Simulation summary

compound & symmetry & theory & remark & mixing energy relative to WMo$_{3}$ and WCo$_{3}$ in the P2/m structure [meV/atom] \\
\hline
WCoMo2 & C2/m & PBEsol & doubtful: the cell and its end members may not have kept one structure & 163.9 \\